Calculated properties

fourth transition structure for aqueous-phase cleavage of Si-N in SiF3-NHCH3 by OH⁻ ion, as a cluster model of SiCN, 3 further explicit waters, etchant at 1 mol/L, associative path; at this point: Si-N breaks / B3LYP-D4/C-PCM / Si-N distance (bond to the leaving group): 3.167 Å / magnitude of the imaginary frequency: 46 cm-1
the first intermediate in the aqueous cleavage of the Si-N bond of Si(NH2)2(OH)-NHSiH3 (a cluster model of silicon nitride) by HF, 4 further explicit waters, etchant at 1 mol/L, associative path; at this point: adduct / B3LYP-D4/C-PCM / Si-N distance (bond to the leaving group): 1.734 Å / Si-F distance (new bond): 1.717 Å / angle between the new bond and the bond to the leaving group: 91 degrees
single H substituting for one O in amorphous In–Ge oxide of composition In:Ge = 5:1, Fermi level at the conduction band minimum, against ½O2 and ½H2 / HSE06 (remark: a learned potential made the glass; not checked against measurements) / standard deviation over sites of the formation energy (charge +1): 0.24 eV
CdF2(s) (space group Fm-3m), etch reaction CdF2(s) + Hacac(g) → CdF(acac)(g) + HF(g) / ωB97M-V//r2SCAN+rVV10 (remark: only r2SCAN+rVV10 has a lab check's verdict) / overall reaction energy per atom removed: 2.76 eV
α-cristobalite SiO2(101) surface with 4.9 single silanol groups/nm², reaction O-GaMe2* + MeNH2 → O-GaMe(NHMe)* + CH4 (co-reactant's ligand exchange; following O-H* + GaMe3 → O-GaMe2* + CH4; the grafted Ga is bonded to one O and one OH of the surface), 1.63 nm² cell / r2SCAN+rVV10 / length of the new Ga-N bond in the product: 1.84 Å / length of the new H-O bond in the product: 1.00 Å
In-Zn-O in the amorphous phase (In:Zn at. ratio 5:1), O atom (neighbours In at 2.11 Å (which has 5 O), In at 2.12 Å (6 O), In at 2.13 Å (4 O); 2.41 Å from the defect) at an O vacancy (charge +2; the missing O was bonded to 4 In; nearest metals In at 2.4 Å, In at 2.4 Å, In at 2.6 Å, In at 2.7 Å and In at 3.6 Å), 1 eV broadening, energy scale calibrated to ZnO's measured peak / r2SCAN with a full core hole (remark: not checked against measurements; a learned potential made the glass) / peak cross-section of the O K-edge absorption (1st of 4 peaks): 0.83 Mb / peak cross-section of the O K-edge absorption (2nd of 4 peaks): 0.77 Mb / peak cross-section of the O K-edge absorption (3rd of 4 peaks): 0.45 Mb / peak cross-section of the O K-edge absorption (4th of 4 peaks): 0.42 Mb
the reaction cyclo[CH2CH2CHCHCH2CHCHCH]* → cyclo[CH2CH2CHCHCHCHCHCH]* + H* on Al/Cu-terminated η2-CuAl(001) (axes b < c < a) / harmonic transition-state theory on RPBE//rev-vdW-DF2 / log10 of the forward rate constant in s⁻¹ (200 °C): 5.3 / log10 of the forward rate constant in s⁻¹ (300 °C): 6.7 / log10 of the forward rate constant in s⁻¹ (400 °C): 7.8 / log10 of the backward rate constant in s⁻¹ (300 °C, per site at unit coverages): 3.7
hydroxylated anatase-phase TiO2 (001), terminal OH site density 4.7 per nm², reaction OH* + EtOH → OEt* + H2O (surface group's replacement), 1.28 nm² cell / ωB97M-V//r2SCAN+rVV10 (remark: not checked against measurements) / activation barrier (from the adsorbed state): 0.39 eV / transition-state energy (relative to the separated reactants): -0.35 eV / reverse barrier (from the adsorbed products): 0.23 eV / overall barrier (largest rise from any state to a later one, desorption included): 0.50 eV
wurtzite AlN (space group P63mc, no. 186), zirconium atom occupying an aluminum lattice site paired with a magnesium atom occupying an aluminum lattice site, in its lowest form at each charge / DD-r2SCAN (remark: not checked against measurements) / lowest principal value of the elastic dipole (positive if it expands the crystal) (charge -1, Fermi level at the valence band top): 5.4 eV / middle principal value of the elastic dipole (positive if it expands the crystal) (charge -1, Fermi level at the valence band top): 27.3 eV / highest principal value of the elastic dipole (positive if it expands the crystal) (charge -1, Fermi level at the valence band top): 29.2 eV
amorphous In-Ga-Zn oxide (In:Ga:Zn = 1:4:1), In atom (bonded to 6 O; to 5 O without the defect; 3.84 Å from the defect) at an O vacancy (charge 0; the missing O was bonded to 1 In, 1 Ga and 1 Zn; nearest metals Ga at 1.5 Å, In at 1.8 Å, Zn at 2.5 Å, Ga at 3.3 Å and Ga at 3.5 Å) / r2SCAN (remark: not checked against measurements; a learned potential made the glass; with the core hole its sign may differ) / initial-state In 1s binding-energy shift (relative to its element's mean in the defect-free film): 0.36 eV / initial-state In 1s binding-energy shift (relative to the same atom without the defect): 0.15 eV
reaction Ir(cod)(Cp)* + O* → Ir(cod)* + cyclo[CH(O)CHCHCHCH]* on Ir(211), cod: 1,5-cyclooctadiene / rev-vdW-DF2 (remark: this method missed its lab check; an adsorbate's ring lies on the surface, and has nearly left its metal; the saddle is only one stage's, and another may be higher; the barrier may be far too high, as the path may not begin at the reactant's lowest pose; DFT didn't follow the whole path) / activation barrier from the separately adsorbed reactants: 2.75 eV
SiC (space group P63mc, no. 186), Nb on Si's site at the Si core of the basal 90° Shockley partial, 4H polytype, Burgers vector 1/3⟨1-100⟩, line along ⟨11-20⟩, glide plane (0001), core structure: glide set, with the double-period reconstruction, one defect per 12.3 Å of line / r2SCAN (remark: this method missed its lab check in Si) / binding energy to the dislocation (positive if they attract, Fermi level 0.48 eV above the valence band): 1.06 eV / binding energy to the dislocation (positive if they attract, Fermi level 2.4 eV above the valence band): 1.68 eV
amorphous InGaZnO4 surface carrying 6.9 × 10¹⁴ OH/cm², band of the O-H stretch of OH bonded to Ga and In (one mode per cell) at the reacting site after the step O-H* + AlMe3 → O-AlMe2* + CH4, 1.2 nm² cell / r2SCAN+rVV10 (remark: one small patch, and a learned potential made the glass; the product may have lower forms) / mean length of the stretching bonds: 0.962 Å / Cartesian force constant between the bond's two atoms (along the bond): 49.9 eV/Å²
C2H6 adsorbed on bare wurtzite ZnO(10-10), coverage 0.75 per nm², intact / r2SCAN+rVV10 / shortest bond from adsorbate H to surface Zn: 2.18 Å / largest change in C-H bond length on adsorption: 0.012 Å / largest change in C-C bond length on adsorption: 0.004 Å
bixbyite Y2O3, interstitial chlorine (Cl_i) diffusion, path: the lowest for long-range travel, charge +1 / HSE06 (remark: not checked against measurements) / migration barrier: 1.63 eV
hafnium oxide HfO2 (space group Pca21, no. 29), tungsten atom occupying a hafnium lattice site, charge +1, spin 1/2, about C1 symmetry, nucleus: Hf with 7 O at 2.02 to 2.24 Å, 3.39 Å from the atom with the most spin / HSE06 (remark: the electron may be partly the host's own) / net spin on the atom (in its Voronoi cell): 0.005 electrons / net d spin on the atom (in its PAW sphere): 0.004 electrons
amorphous In-Ga-Zn oxide (In:Ga:Zn = 3:1:1), O atom (bonded to 3 In and 1 Zn; 3.87 Å from the defect) at an O vacancy (charge 0; the missing O was bonded to 2 In and 2 Zn; nearest metals In at 1.6 Å, In at 1.8 Å, Zn at 2.3 Å, Zn at 2.5 Å and Zn at 3.2 Å) / HSE06 on r2SCAN geometries (remark: such values missed their lab check; a learned potential made the glass; includes a lasting rearrangement of the glass) / quadrupole coupling C_Q of ¹⁷O: 1.94 MHz
tantalum aluminum carbide Ta2AlC (space group P63/mmc, no. 194), rhodium diffusion via vacancies, on Al's site, paired with a vacancy of Al / r2SCAN / magnetic moment of Rh (in the lowest state): 0 μB / relaxation volume (in the lowest state): 2.7 Å³ / shortest Rh-Al distance (in the lowest state): 2.56 Å / shortest Rh-Ta distance (in the lowest state): 2.73 Å
decomposition of surface-bound CH3CH(CH3)OH to surface-bound CH3CH(CH3)O and H on Mo(110) with 5.3 coadsorbed I atoms per nm², 1.12 nm² cell / harmonic transition-state theory on rev-vdW-DF2 (remark: this method missed its lab check on clean surfaces' barriers; any barrier to entering the layer is left out; may be too fast, as any rise to the separated fragments isn't counted) / log10 of the reaction probability per collision from the gas (300 °C, if the layer doesn't block it): -1.3
the reaction Mo(CH3NCH2)(N(CH3)2)3* → Mo(N(CH3)2)3* + CH3NCH2* on Mo/Si-terminated tetragonal MoSi2(110) / r2SCAN+rVV10//rev-vdW-DF2 (remark: the same calculation in rev-vdW-DF2 missed its lab check) / activation barrier from the adsorbed reactant: 1.03 eV
gaseous MoSCl, name: chlorosulfidomolybdenum / binary-encounter-Bethe (BEB) theory on G0W0 levels//ωB97X-D3(BJ) (remark: not checked against measurements) / total electron-impact ionization cross section at 10 eV: 0.161 Å² / total electron-impact ionization cross section at 12 eV: 0.985 Å² / total electron-impact ionization cross section at 15 eV: 3.23 Å² / total electron-impact ionization cross section at 20 eV: 6.40 Å² / total electron-impact ionization cross section at 30 eV: 10.2 Å² / total electron-impact ionization cross section at 50 eV: 12.7 Å²
a regular Si-N bond near the interface of Si3N4 on the polar faces of Al0.25Ga0.75N, 1.1 Å into the amorphous Si3N4 from interface 2, the N face, (000-1), of Al0.25Ga0.75N against Si3N4, total charge 0, reaction: among the atoms of Si-N + a free H atom, a step that forms N-H / RPBE (remark: one path at one site in one model; a more direct path may be much lower; an end point may not be fully relaxed; the start is hardly a minimum; the climb out of an intermediate well exceeds this barrier; more than one step, with one saddle converged; no saddle lies above both ends; not checked against measurements) / forward barrier: 0.00 eV
t-ZrO2 (P42/nmc) with 12.5% Al on cation sites, compensating O vacancies on 3.12% of O sites, and the dopants clustered on neighbouring sites, stress-free, Zr28Al4O62 cell / HSE06 (remark: the same calculation in r2SCAN+rVV10 missed its lab check; the tetragonal cell is distorted, and is tetragonal only on average) / mean static permittivity (at fixed strain): 31.5 / lowest principal static permittivity (at fixed strain): 20.1 / middle principal static permittivity (at fixed strain): 32.9 / highest principal static permittivity (at fixed strain): 41.4
isolated Fe adatom at a close-packed step edge of Nb(110) / transition-state theory on PBEsol (remark: the same calculation in r2SCAN+rVV10 missed its lab check on barriers; the adatom is metastable, as it's lower once it enters or rearranges the surface) / rate per path of hopping on the terrace (25 °C): 3e+06 s⁻¹ / rate per path of hopping on the terrace (100 °C): 4.4e+07 s⁻¹ / rate per path of hopping on the terrace (250 °C): 9.4e+08 s⁻¹ / rate per path of hopping on the terrace (400 °C): 5.2e+09 s⁻¹